Simulation summary

| crystal | system | functional | isotropic ¹⁴N hyperfine coupling a [MHz] | axial ¹⁴N hyperfine coupling b (A∥ = a + 2b) [MHz] | quadrupole coupling eQVzz/h of ¹⁴N [MHz] | net spin on the atom (in its Voronoi cell) [electrons] |
|---|---|---|---|---|---|---|
| AlN | point defect Mn<sub>Al</sub>, charge 0, spin 2, about C3v symmetry, nucleus: N with 3 Al at 1.86 to 1.89 Å and 1 Mn at 1.99 Å, 1.99 Å from the atom with the most spin, mean of 3 alike | DD-PBE0 on HSE06 geometries | 1.75 | -0.68 | 0.60 | 0.064 |